transition-state theory on rev-vdW-DF2//r²SCAN+rVV10 run on amorphous SiO2 with 4.1 OH per nm², reaction O-H* + Mo(PhEt)2 → O-Mo(PhEt)(PhEt·H)* (Mo(PhEt)2 = bis(ethylbenzene)molybdenum) at a full inhibitor layer of (dimethylamino)trimethylsilane (bound by SiMe3(NMe2) + H* → SiC3H9* + C2H7N; 2.8 per nm²), less one molecule per cell,, 1.45 nm² cell, gas at 10 Pa (remark: not checked against measurements; a spectator ligand has slipped on or left its metal; from a constrained structure, not a true saddle; one patch of a glass that a learned potential made; the slab has a lower form; with estimated vibrations) finished: kB T² d ln k/dT for the reaction from the adsorbed state at 250 °C = 2.52 eV, log10 of the first-order rate constant for reaction of the adsorbed species, in s⁻¹, at 250 °C = -11.5, log10 of the back-reaction rate constant in s⁻¹ at 250 °C = -1.5, base-10 logarithm of the reactive sticking coefficient, 250 °C = -23.6
optB86b-vdW run on antiparallel BL SnS2 in the AbC AcB → AbC BaC sliding transition, layers pressed together at 4 GPa, registry given from bottom to top, anions as capital letters (remark: not checked against measurements) finished: in-plane lattice constant held at the single-layer value = 3.669 Å, change in the electrostatic potential discontinuity, top-side minus bottom-side vacuum = -116.3 mV, 2D ferroelectric polarization (half the magnitude of the out-of-plane dipole change per area on switching) = 0.515 pC/m, monolayer (1L) 2D stiffness C11 = 73.3 N/m, monolayer (1L) 2D stiffness C12 = 17.4 N/m
PBEsol on HSE06 geometries run on β-Si3N4 in P63/m, Ti on Si's site next to interstitial H, charge 0, spin 1/2, about Cs symmetry, nucleus: Si with 4 N at 1.69 to 1.76 Å, 2.96 Å from the atom with the most spin, mean of 2 alike (remark: the isotropic part lacks core polarization) finished: isotropic ²⁹Si hyperfine parameter A_iso = -7.22 MHz, axial component b of the ²⁹Si hyperfine tensor (A∥ = a + 2b) = 0.59 MHz
LAK on r²SCAN geometries run on low-density non-crystalline InGaZnO4 (mass density 5.24 g/cm³), O atom (bonded to 1 In and 2 Ga at 1.84 to 2.13 Å), defect-free, melt-quenched sample 3 (remark: such values missed their lab check; a learned potential made the glass) finished: electric quadrupole coupling constant C_Q of the O-17 nucleus = 4.49 MHz
DD-PBE0 run on N on O's site in amorphous In-Ga oxide (In:Ga = 2:1), at an O site originally bonded to Ga at 1.87 Å, Ga at 1.92 Å, In at 2.24 Å (remark: a learned potential made the glass; not checked against measurements, and a related check on crystals missed; one site in one model; may include the glass's own relaxation) finished: E_CBM - E(-1/+1) = 0.59 eV, E(-1/+1) - E_VBM = 2.62 eV
r²SCAN+rVV10 run on wurtzite Al0.75Sc0.25N doped with Hf (18.8% of cation sites), charge-compensated by cation vacancies (6.25% of cation sites), 0 GPa, Al24Sc12Hf9N48 quasirandom supercell, single configuration finished: ECN of Al = 3.9, mean bond length of aluminum atoms = 1.920 Å, ECN of Hf = 4.6, mean bond length of hafnium atoms = 2.094 Å, ECN of Sc = 4.4, mean bond length of scandium atoms = 2.114 Å
ωB97M-V/SMD//B3LYP-D4 run on aqueous cleavage of the Si-O bond of Si(OH)2(O⁻)-OSiH3 (a cluster model of SiO2 in an alkali) by H3PO4, with 3 extra explicit water molecules and 1 M etchant, via an associative route (remark: this method missed its lab check) finished: Gibbs free energy of the reactant complex relative to the separated reactants at 25 °C = -60.8 kJ mol⁻¹, Gibbs energy of activation Δ‡G for TS1 measured from the isolated reactants (formation of the Si-O bond, 25 °C) = -26.0 kJ mol⁻¹, Gibbs free energy of the intermediate (adduct) relative to the separated reactants at 25 °C = -26.5 kJ mol⁻¹, ΔG(TS2, Si–O cleavage + H transfer) vs. separated reactants at 25 °C = 3.3 kJ mol⁻¹, Gibbs free energy change from the separated reactants to the product complex at 25 °C = -45.1 kJ mol⁻¹
PBE0-D3(BJ) run on gas-phase reaction Ge(OEt)4 + HF → GeF(OEt)3 + EtOH (remark: not checked against measurements) finished: 298 K reaction enthalpy = -20.4 kJ mol⁻¹, reaction entropy at 298 K and 1 bar = 51 J/(mol K)
transition-state theory on rev-vdW-DF2//r²SCAN+rVV10 run on Cu2O(100) with 5.6 bridging OH/nm² (model of native copper oxide), reaction C5H7O2* + H* → Hacac at a full inhibitor layer of acetylacetone (enol) (bound by Hacac + OH* → C5H7O2* + H2O; 2.8 per nm²), supercell area of 1.43 nm² (remark: r2SCAN+rVV10 missed its lab check on layers' densities and losses; the saddle may be that of another motion) finished: log10 of the net rate per site in s⁻¹ at 150 °C, ignoring competing reactions = -12.4, log10 of the net rate per site in s⁻¹ at 250 °C, ignoring competing reactions = -6.4, log10 of the net rate per site in s⁻¹ at 350 °C, ignoring competing reactions = -2.5, log10 of the net rate per site in s⁻¹ at 450 °C, ignoring competing reactions = 0.2
BEEF-vdW on rescaled rev-vdW-DF2 geometries run on ferromagnetic Ni(111) slab with one C-for-Ni substitution 4.0 Å below the surface, C displaced from the lattice site after relaxation (remark: the same calculation in rev-vdW-DF2 missed its lab check on pure metals) finished: E_f(C_Ni) referenced to CH4(g) − 2 H2(g) and to FM bulk Ni = 3.31 eV
r²SCAN+rVV10 run on clean p(2×2)-reconstructed Ge(100) surface with asymmetric (buckled) dimers after uptake of 6.3 HF/nm², removal of one surface atom as GeF4(g), cell area 1.28 nm² (remark: not checked against measurements; a rebuilt layer, which a real surface needn't reach; an upper bound) finished: lowest removal energy found among the sites, with any ligands supplied by the surface = 2.86 eV
r²SCAN+rVV10 on r²SCAN geometries run on Ru_i in amorphous HfSiO4, q = +3, midgap Fermi level, mean over the most stable site in each supercell (remark: not checked against measurements; a learned potential made the glass) finished: heat of solution relative to bulk Ru = 4.08 eV, insertion energy relative to an isolated Ru atom = -2.59 eV